Calculated properties

Within hybrid DFT (HSE06), Sc2(CO3)3 in R-3c is found to have a calculated electronic band gap of 5.75 eV.
K2CuVSe4 in Fddd was studied in an optimally tuned hybrid with spin-orbit coupling, where its calculated electronic band gap equals 2.34 eV.
Cs2MgI2Cl2 in I4/mmm was studied in hybrid DFT (HSE06), where its calculated electronic band gap equals 4.46 eV.
Within HSEsol, ordered Mg0.25Cd0.75Te in I-42m is found to have a calculated electronic band gap of 1.94 eV.
SrBe3O4 in P-62c was studied in DD-r2SCANH with spin-orbit coupling, where its calculated electronic band gap equals 7.40 eV.
Within G0W0 with spin-orbit coupling, BaPdS2 in I41/amd is found to have a calculated electronic band gap of 1.78 eV.
Within hybrid DFT (HSE06), Ac2S3 in Pnma is found to have a calculated electronic band gap of 1.96 eV.
Within DD-r2SCANH with spin-orbit coupling, GeSi35C36 in P3m1 is found to have a calculated electronic band gap of 3.46 eV.
Mg2Hf5O12 in P1 (start: r²SCAN) was studied in GW (G0W0@r2SCAN), where its calculated electronic band gap equals 6.78 eV.
Within hybrid DFT (HSE06), C6H8O2N2S in P-1 is found to have a calculated electronic band gap of 3.70 eV.
Within r2SCAN+rVV10, KOsF6 in R-3 is found to have a calculated electronic band gap of 2.25 eV.
NaAgF2 in R-3m was studied in hybrid DFT (HSE06), where its calculated electronic band gap equals 3.39 eV.
Within hybrid DFT (HSE06), Li2MgHfO4 in P2/c is found to have a calculated electronic band gap of 6.73 eV.
Within an optimally tuned hybrid with spin-orbit coupling, CuAl2PN4 in Pmc21 is found to have a calculated electronic band gap of 4.28 eV.
MgAl2SnN4 in Pmn21 was studied in hybrid DFT (HSE06), where its calculated electronic band gap equals 3.61 eV.
lithium niobate-type MgTiO3 was studied in hybrid DFT (HSE06), where its calculated electronic band gap equals 5.18 eV. When MgTiO3 (geikielite, R-3) is measured, the band gap is 3.7 eV.